- ordered Zr0.25Ti0.75O2 (#65), +4.5% shear strain between [100] and [010]: PBE average electron effective mass 0.94 m_e
- TaVSe5 (#107): PBE enthalpy of formation -0.24 eV per atom